DFT results

CsH5P2O8 [P-1], neutral O vacancy (site 7 of 8), 32-atom cell, from the pure elements | SevenNet-0 (machine-learned potential) | formation energy 3.48 eV
GaNb4Te6Se2 [Imm2, orthorhombic], neutral Nb_{Te} (site 2 of 3), 26-atom cell, from the pure elements | r²SCAN+SOC (remark: doubtful: it includes the strain energy of another functional's geometry) | formation energy 3.05 eV
Al3Ga3As5Sb [Pm, monoclinic], neutral V_{Al} (site 2 of 3), 24-atom cell, from the pure elements | HSE06 hybrid DFT (remark: doubtful: it includes the strain energy of another functional's geometry) | formation energy 3.25 eV
Sn8IrCa2 [P4/mmm, tetragonal], neutral V_{Sn} (site 2 of 3), 33-atom cell, from the pure elements | DFT (PBEsol) | formation energy 0.93 eV
PbCs2Cl6 [P-3, trigonal], neutral O_{i}, 27-atom cell, from the pure elements | MACE-MPA-0 (machine-learned potential) | formation energy 0.42 eV
Sr2Rh3Zn [R-3m], neutral Zn vacancy, 24-atom cell, from the pure elements | PET-OMat-S (machine-learned potential) | formation energy 1.98 eV
Sn2CuCo [P-6m2, hexagonal], neutral V_{Co}, 32-atom cell, from the pure elements | DFT (PBEsol) | formation energy 0.41 eV
Cd2HgSeTe2 [P3m1], neutral H interstitial, 36-atom cell, from the pure elements | HSE06 hybrid DFT (remark: doubtful: it includes the strain energy of another functional's geometry) | formation energy 1.86 eV